DFT results

compound	space group	system	functional	remark	result	experiment
Fe5Co6In	Immm	+1.6% equibiaxial strain in (001)	DFT-PBEsol	-	maximum distance from Fe to its first-shell neighbors 2.922 Å; relative change in the (001) interplanar spacing -1.211 %	-
chalcopyrite zinc silicon arsenide	-	-2.4% equibiaxial strain in (110)	GW (G0W0@HSE06)	-	calculated E_g (direct) 1.577 eV	unstrained ZnSiAs2 (I-42d): smallest direct gap = 2.12 eV (300 K, reflectance spectra)
CuAl8	I4/mmm	+1% biaxial strain in the (001) plane	HSEsol	-	calculated E_gap 0.00 eV	-
PbSi6CGe6	R3m	-	DFT-PBEsol	doubtful	DOS within ~0.4 eV of E_F 0.150 states/eV per atom	-